| crystal | space group | method | result |
|---|---|---|---|
| Li$_{2}$AgPuCl$_{6}$ | R3, No. 146 | r2SCAN+U | occupied Cl 3p band centre relative to the VBM -2.86 eV |
| Ba3As2S8 | R-3m | r2SCAN+rVV10 | occupied S 3p band centre relative to the VBM -1.90 eV |
| RbLiPb$_{2}$I$_{6}$ | R3, No. 146 | r2SCAN+rVV10 | occupied I 5p band centre relative to the VBM -1.49 eV |
| Tl3TiCl6 | P21/c | r2SCAN+U+rVV10 | occupied Cl 3p band centre relative to the VBM -3.06 eV |
| RbTlCuBr$_{4}$ | P2$_{1}$, No. 4 | r2SCAN+U+rVV10 | occupied Cu 3d band centre relative to the VBM -3.20 eV; bromine 4p occupation number per atom 5.5; occupied Br 4p band centre relative to the VBM -1.59 eV |
| Ca$_{2}$AlGeP | P2$_{1}$/m, No. 11 | r2SCAN | occupied P 3p band centre relative to the VBM -2.24 eV |
| CsPbHgBr$_{5}$ | C2/c, No. 15 | r2SCAN+rVV10 | occupied Hg 5d band centre relative to the VBM -5.99 eV; bromine 4p occupation number per atom 5.5; occupied Br 4p band centre relative to the VBM -1.66 eV |
| GdCrBr$_{6}$ | C2, No. 5 | r2SCAN+U+rVV10 | occupied Br 4p band centre relative to the VBM -1.58 eV |